[RPBE on r2SCAN geometries] RuSi [Pm-3m], Ca_Si, chemical-potential range limited by precipitation of the pure elements or by vacancies forming spontaneously, without other compounds as competing phases (remark: not checked against measurements; may not be converged with the cell's size): solution energy of Ca under Ru-rich conditions, relative to bulk Ca = 1.06 eV, solution energy of Ca under Si-rich conditions, relative to bulk Ca = 1.53 eV
[RPBE//r2SCAN+rVV10] silicon (100) surface in the 2×1 reconstruction with one fluorine atom at each end of every dimer, etch step (*Si)CF3 → *SiF + CF2(g) (CF2 leaving; once the site has reacted with 2 F2; C in place of the reacting Si atom), 1.18 nm² surface cell (remark: r2SCAN+rVV10 missed its lab check on barriers; a lower path may exist; other bonds change too; the saddle covers only part of the step): activation barrier from an intermediate = 1.26 eV